First-principles data

We ran r2SCAN+rVV10 on defect chalcopyrite ZnGa2S4 (I-4) and found that its volumetric mass density is 3.84 g/cm^3, its energy relative to competing phases is -32 meV per atom and its cohesive energy is 3.74 eV per atom. In experiments on ZnGa2S4 (I-4), the density is 3.8 g/cm³ (defect chalcopyrite, structure assignment uncertain).

When SrAu2In2 (Pnma) is calculated with r2SCANh, the volumetric mass density is 9.57 g/cm^3 and the energy relative to competing phases is -18 meV per atom.

We ran r2SCAN+rVV10 on Sn$_3$Sr$_{14}$As$_{12}$ (#146) and found that its volumetric mass density is 4.85 g/cm^3, its energy relative to competing phases is -23 meV per atom and its cohesive energy is 3.80 eV per atom.

When AlAuTi (#194) is calculated with r2SCAN meta-GGA, the volumetric mass density is 9.19 g/cm^3, the energy relative to competing phases is -33 meV per atom, the cohesive energy is 4.46 eV per atom and the DOS at E$_F$ is 0.57 per eV per atom.

When PbAu$_5$ (#216) is calculated with r2SCAN+rVV10, the volumetric mass density is 16.63 g/cm^3, the energy relative to competing phases is 105 meV per atom, the cohesive energy is 3.62 eV per atom and the DOS at E$_F$ is 0.59 per eV per atom.

We ran r2SCAN meta-GGA on Zn$_8$Cd$_8$OSe$_7$S$_8$ (#1) and found that its volumetric mass density is 5.06 g/cm^3, its energy relative to competing phases is 92 meV per atom and its cohesive energy is 2.83 eV per atom.

When Y2Pd4P3 (I-4m2) is calculated with r2SCAN meta-GGA, the volumetric mass density is 7.30 g/cm^3, the energy relative to competing phases is 12 meV per atom, the cohesive energy is 4.98 eV per atom and the DOS at E$_F$ is 0.20 per eV per atom.

We ran r2SCAN meta-GGA on Ru$_3$Ta$_2$Pu (#123) and found that its volumetric mass density is 14.56 g/cm^3, its energy relative to competing phases is -23 meV per atom, its cohesive energy is 6.74 eV per atom and its DOS at E$_F$ is 0.42 per eV per atom.